Calculated properties

Task: estimate the PW91 result for CsRbZrF6 [P3m1].
Answer: shear sound speed (polycrystalline) 1.758 km/s and Debye temperature from elastic wave velocities 220.5 K